First-principles data

Within DFT-r2SCAN, Sb-site As (next to 4 Ca and 8 Sb) in calcium diantimonide (Fddd, #70) (1-in-16 replacement) (remark: doubtful) is found to have a DOS near E_F (about ±0.4 eV) of 0.281 states/eV per atom.
A (010) film of Hf4O (approximately 14 Å thick, with Ti on the outermost Hf sites) was studied in HSE12s, where its calculated band gap equals 0.0 eV.
Within DFT-r2SCAN, Si-site Mn in FeSi-type ruthenium monosilicide (P213, #198) (1-in-16 replacement) is found to have a M_tot per cell of 3 μ_B and a largest single-site spin moment (m_max) of 3.530 μ_B.
Within r²SCAN+D3(BJ), a neutral Se vacancy (site 3 of 5) in ZrHf4Se5Te5 (P3m1, #156) (calculated in a cell of 45 atoms) is found to have an avg. 1NN radial relaxation around the defect (+ outward, − inward) of 0.327 Å and a greatest distance moved by any host atom of 0.340 Å.
a Ni5Fe(010) slab (Cmmm, #65) (5.2-Å-thick slab) was studied in DFT-PBEsol, where its surface energy equals 2.6 J/m².
A (100) film of ZnRhSr (ca. 9 Å thick, in the ordered crystal's own setting, outermost Rh sites occupied by Cu) was studied in rVV10 (remark: doubtful), where its DOS near E_F (about ±0.2 eV) equals 0.658 states/eV per atom.
a Co8Ir(001) slab (I4/mmm, #139) (7.0-Å-thick slab) was studied in BEEF-vdW, where its DOS near E_F (about ±0.2 eV) equals 1.193 states/eV per atom, its DOS spin polarization near E_F equals -63.25 % and its largest single-site spin moment (m_max) equals 1.834 μ_B.
A neutral He interstitial defect in BiLuO4 (C2/c, #15) (24 atoms per supercell, pure elements as reference) was studied in DFT-PBEsol, where its formation energy equals 0.8 eV.
Within rev-vdW-DF2, Cu-site Nb in L12 Cu3Au (1-in-24 replacement) (remark: doubtful: it includes the strain energy of another functional's geometry) is found to have a substitution energy E_sub of 0.9 eV.
Within HSEsol+SOC, a Bi2Pd4Ca3(001) slab (C2/m, #12) (8.9-Å-thick slab) is found to have a DOS near E_F (about ±0.2 eV) of 0.234 states/eV per atom.
Ag-site Pd in silver(III) oxide (Fdd2, #43) (1-in-12 replacement) was studied in DFT (LDA), where its M_tot per cell equals 1 μ_B and its largest single-site spin moment (m_max) equals 0.387 μ_B.
Within DFT-HSE06, a neutral Cu vacancy in CuNiCaSi2 (I-4m2, #119) (25 atoms per supercell, pure elements as reference) (remark: doubtful: it includes the strain energy of another functional's geometry) is found to have a formation energy of 1.1 eV.